{"formula": "the gas-phase ligand exchange WH2Cp2 + TiCl4 → WHCp2Cl + TiHCl3", "xc": "ωB97M-V//ωB97X-D3(BJ)", "Eckart transmission coefficient for the highest-energy transition state at 100 °C": 1, "Eckart transmission coefficient for the highest-energy transition state at 200 °C": 1, "Eckart transmission coefficient for the highest-energy transition state at 300 °C": 1, "Eckart transmission coefficient for the highest-energy transition state at 400 °C": 1}